Formula	Space group	measured	Functional	Calculated energy band gap [eV]
orthorhombic Rb₂Cu₂SnTe₄	No. 42	-	HSE06	1.13
rhombohedral NaSbN₂	No. 166	-	r2SCAN	2.15
orthorhombic Cs₂Na₃(CN₂)₂(N₃)	No. 42	-	PBEsol	2.81
LiGaSn2	Imma	-	r2SCAN+rVV10	0.00
orthorhombic Pa₇Fe	No. 63	-	r2SCAN	0.00
rhombohedral K₂PbSnO₃	No. 160	-	r2SCAN	1.65
rhombohedral SbI₃	No. 148	band gap = 2.2 eV	HSE06	2.63
tetragonal Ta₂NiH₂	No. 108	-	r2SCAN	0.00